Computed values

## Sc5TeSe5(101) surface (#12)
r²SCAN results
electron work function: 3.43 eV

## Pb2TeO5 (#15)
r²SCAN results
formation energy from the elements: -1.25 eV per atom